Calculated properties

optB86b-vdW run on two α-In2Se3-type In2S3 layers, the upper one fourfold side up and the lower one fourfold side down, sliding from AbBcA BaCcB to AbBcA CbAaC stacking, biaxial strain of +4%, stacking sequence read from the bottom up, capital letters denote anions (remark: not checked against measurements) finished: a (fixed at the monolayer value for the given strain) = 4.038 Å, change in the electrostatic potential jump, upper minus lower vacuum = 18.3 mV, switchable 2D polarization (half the absolute change in out-of-plane dipole moment per unit area) = 0.081 pC/m, maximum interfacial shear stress between the sliding layers = 476 MPa, monolayer C11^2D = 59.5 N/m, monolayer C12^2D = 21.6 N/m
optB86b-vdW run on WSSe/WSSe bilayer whose lower layer has its Se side up and upper layer its Se side down (S-W-Se then Se-W-S from the bottom), sliding from AbA BcB to AbA CaC, 4 GPa pressure applied perpendicular to the layers, first letter is the lowest site, anion sites in capitals (remark: not checked against measurements) finished: lattice constant a (taken from the isolated layer and kept fixed) = 3.232 Å, change in the electrostatic potential jump, upper minus lower vacuum = 156.1 mV, switchable 2D polarization (half the absolute change in out-of-plane dipole moment per unit area) = 0.691 pC/m, monolayer C11^2D = 138.3 N/m, monolayer C12^2D = 26.7 N/m
optB86b-vdW run on an antiparallel bilayer of H-WTe2 sliding from AbA BaB to AbA CbC stacking, sites lettered from the bottom, anions in capitals (remark: not checked against measurements) finished: lattice constant a (taken from the isolated layer and kept fixed) = 3.527 Å
rev-vdW-DF2 run on bilayer of BiTeCl (Cl-Bi-Te from the bottom) on BiTeCl (Te-Bi-Cl from the bottom) sliding from AbC AbC to AbC BcA stacking, bottom-up stacking notation, uppercase anions (remark: not checked against measurements) finished: lattice constant a (taken from the isolated layer and kept fixed) = 4.250 Å
optB86b-vdW run on bilayer of H-WSeTe (Te-W-Se from the bottom) on H-WSeTe (Se-W-Te from the bottom) sliding from AbA BcB to AbA CaC stacking, bottom-up stacking notation, uppercase anions (remark: not checked against measurements) finished: lattice constant a (taken from the isolated layer and kept fixed) = 3.410 Å, change in the electrostatic potential jump, upper minus lower vacuum = 59.8 mV, switchable 2D polarization (half the absolute change in out-of-plane dipole moment per unit area) = 0.265 pC/m, monolayer C11^2D = 109.8 N/m, monolayer C12^2D = 17.9 N/m
rev-vdW-DF2 run on WS2, 6 layers, stacking AbA BcB AbA BcB CaC BcB, bottom-up stacking notation, uppercase anions (remark: not checked against measurements) finished: lattice constant a (taken from the isolated layer and kept fixed) = 3.170 Å, electrostatic potential of the top vacuum region relative to the bottom one = -61.1 mV, OOP 2D polarization (positive when pointing up) = -0.541 pC/m
LDA run on MoSSe/MoSSe bilayer whose lower layer has its Se side up and upper layer its Se side down (S-Mo-Se then Se-Mo-S from the bottom), sliding from AbA BcB to AbA CaC, biaxial strain of -4%, stacking sequence read from the bottom up, capital letters denote anions (remark: not checked against measurements) finished: a (fixed at the monolayer value for the given strain) = 3.054 Å, change in the electrostatic potential jump, upper minus lower vacuum = 55.0 mV, switchable 2D polarization (half the absolute change in out-of-plane dipole moment per unit area) = 0.244 pC/m, activation energy for interlayer sliding = 13.52 meV per unit cell, sliding barrier per area ΔE/A = 1.674 meV/Å², maximum interfacial shear stress between the sliding layers = 483 MPa
PBEsol run on α-In2Se3-type monolayer of In2S2Se (S-In-Se-In-S from the bottom), relaxed from a polar starting structure with the fourfold-coordinated metal at the bottom and the sixfold-coordinated one on top (remark: not checked against measurements; another form is lower than the polar one) finished: in-plane lattice parameter a = 3.903 Å, vertical centre-to-centre distance between the highest and lowest atoms = 6.54 Å, middle-anion height above the mean metal plane = 0.401 Å, OOP 2D polarization (positive when pointing up) = -11.76 pC/m, electrostatic potential difference (top vacuum minus bottom vacuum) = -1.328 V
r2SCAN+rVV10 run on bilayer of GaSe-type GaInS2 (S-In-Ga-S from the bottom) on PtSe2 sliding from AbC AccA to AbC BaaB stacking, bottom-up stacking notation, uppercase anions, strained into a commensurate 1×1 cell (remark: not checked against measurements) finished: in-plane lattice parameter a = 3.698 Å, PtSe2 layer biaxial strain = 0.30 %, biaxial strain of the GaSe-type GaInS2 (S-In-Ga-S from the bottom) layer = -0.31 %, magnitude of the electrostatic potential step across a lone GaSe-type GaInS2 layer on this lattice = 0.418 V, change in the electrostatic potential jump, upper minus lower vacuum = -63.9 mV, switchable 2D polarization (half the absolute change in out-of-plane dipole moment per unit area) = 0.283 pC/m
optB86b-vdW run on bilayer of GaSe-type Ga2SeTe (Se-Ga-Ga-Te from the bottom) on SnSe2 sliding from AbC AccA to AbC BaaB stacking, bottom-up stacking notation, uppercase anions, strained into a commensurate 1×1 cell (remark: not checked against measurements) finished: in-plane lattice parameter a = 3.883 Å
r²SCAN run on an α-In2Se3-type monolayer of Ga2SSe2 (S-Ga-Se-Ga-Se from the bottom), relaxed from a polar start, fourfold metal below and sixfold above (remark: not checked against measurements) finished: in-plane lattice parameter a = 3.725 Å, vertical centre-to-centre distance between the highest and lowest atoms = 6.18 Å, middle-anion height above the mean metal plane = 0.356 Å, OOP 2D polarization (positive when pointing up) = -10.07 pC/m, electrostatic potential difference (top vacuum minus bottom vacuum) = -1.138 V
rev-vdW-DF2 run on bilayer of WSiGeN4 (N-Ge-N-W-N-Si-N from the bottom) on MoSi2N4 sliding from AbBcBbA BaAcAaB to AbBcBbA CbBaBbC stacking, bottom-up stacking notation, uppercase anions, strained into a commensurate 1×1 cell (remark: not checked against measurements) finished: in-plane lattice parameter a = 2.930 Å, change in the electrostatic potential jump, upper minus lower vacuum = -84.8 mV, switchable 2D polarization (half the absolute change in out-of-plane dipole moment per unit area) = 0.376 pC/m, peak interlayer shear stress (out of AbBcBbA BaAcAaB stacking) = 1009 MPa
r2SCAN+rVV10 run on a parallel bilayer of MoSi2N4 sliding from AbBcBbA BcCaCcB to AbBcBbA CaAbAaC stacking, at +4% biaxial strain, sites lettered from the bottom, anions in capitals (remark: not checked against measurements) finished: a (fixed at the monolayer value for the given strain) = 3.007 Å, change in the electrostatic potential jump, upper minus lower vacuum = -400.0 mV, switchable 2D polarization (half the absolute change in out-of-plane dipole moment per unit area) = 1.771 pC/m, interlayer binding energy = 26.65 meV/Å², activation energy for interlayer sliding = 17.11 meV per unit cell, sliding barrier per area ΔE/A = 2.185 meV/Å²
r2SCAN+rVV10 run on antiparallel bilayer of CdI2-type ZnBr2 on GaSe sliding from AbbA BaC to AbbA CbA stacking, bottom-up stacking notation, uppercase anions, strained into a commensurate 1×1 cell (remark: not checked against measurements) finished: in-plane lattice parameter a = 3.741 Å, GaSe layer biaxial strain = -0.26 %, biaxial strain of the CdI2-type ZnBr2 layer = 0.46 %, change in the electrostatic potential jump, upper minus lower vacuum = 14.3 mV, switchable 2D polarization (half the absolute change in out-of-plane dipole moment per unit area) = 0.063 pC/m, interlayer binding energy (in AbbA BaC stacking) = 13.63 meV/Å²
rev-vdW-DF2 run on bilayer of MoSiGeN4 (N-Ge-N-Mo-N-Si-N from the bottom) on MoSiGeN4 (N-Si-N-Mo-N-Ge-N from the bottom) sliding from AbBcBbA BaAcAaB to AbBcBbA CbBaBbC stacking, bottom-up stacking notation, uppercase anions (remark: not checked against measurements) finished: lattice constant a (taken from the isolated layer and kept fixed) = 2.955 Å, peak interlayer shear stress (out of AbBcBbA BaAcAaB stacking) = 904 MPa